Hg2SrZnO4 (space group P2/m) / HSE / energy of mixing from HgZnO2 and HgSrO2 in the R-3m structure: 74.55 meV/atom
Sc4SiTe3 (space group P2/c, no. 13), neutral antisite Sc on the Te sublattice (ScTe) (site 2 of 3), 32-atom supercell, referenced to the pure elements / r²SCAN / formation energy: 5.15 eV